When a single Ge adatom on Si(100)-(2×1), with one H on each dimer atom is calculated with r²SCAN+rVV10, the shortest distance to an Si atom at the most stable adsorption site is 2.40 Å, the had at the global-minimum site (zero at the clean surface's outermost atom) is 0.16 Å, the Bader partial charge at the energetically preferred site is 0.07 e and the abs(ms) of the adatom from Hirshfeld partitioning, lowest-energy adsorption site is 0.00 μ_B.